interstitial hydrogen in amorphous gallium zinc oxide (Ga:Zn = 2:1) (S7 (168-atom structural model)) was studied in HISS (remark: a learned potential made the glass; the activation energy is too high, to judge by measurements), where its long-range migration barrier from the deepest site (charge +1) equals 1.24 eV.

Within HSE, a Re substitutional on Al in Al7BN8 [No. 8] (atomically ordered alloy, substitution at the 4b Wyckoff site, 4 neighbouring N atoms, average site–N distance 1.90 Å) is found to have a zero phonon line (electron capture at charge +2) of 2.64 eV, a relaxation energy (electron capture at charge +2) of 1.09 eV, a mean phonon energy (electron capture at charge +2) of 64 meV, a lower bound on the Huang Rhys factor (electron capture at charge +2) of 17.0, a classical barrier to nonradiative capture (electron capture at charge +2) of 0.55 eV and an emission peak if radiative (electron capture at charge +2) of 1.55 eV.

Within r²SCAN-D4//ωB97X-D3(BJ), the gas-phase ligand-exchange reaction ReF6 + Zn(C2H5)2 → Re(C2H5)F5 + Zn(C2H5)F (remark: not checked against measurements; strong spin-orbit coupling is left out) is found to have a reaction enthalpy at 298 K of -34.6 kJ/mol.

Within ωB97M-V//ωB97X-D3(BJ), the gas-phase ion-pair formation e⁻ + Fe(chd)(CO)3 → Fe(chd)(CO)2⁻ + CO⁺ + e⁻ (chd: 1,3-cyclohexadiene) (remark: not checked against measurements; the double hybrid and the other functionals disagree) is found to have a thermochemical threshold energy at 0 K of 14.45 eV.